Computed values

c-boron nitride, H interstitial (H_{i}), total spin moment of 0 μB in the +1 charge state and 1 μB in the 0 charge state by DD-r2SCAN + one-dimensional multiphonon theory with HSE06 coupling (remark: from an extrapolated curve; such values missed their lab check badly, and real capture can be far faster) -> electron capture cross section by direct multiphonon emission at 300 K for the defect in charge state +1 2.9e-16 cm²
wurtzite zinc oxide (No. 186), As atom occupying an O lattice site (As_{O}), total magnetization (μB): 1 for q = +2, 2 for q = +1, metastable minimum for q = +2 by HISS + one-dimensional multiphonon theory with HSE06 coupling (remark: one charge is never the lowest (negative U); a lower electronic state was found; such values missed their lab check badly, and real capture can be far faster) -> σp (direct multiphonon, 300 K, q = +1) 6.2e-18 cm²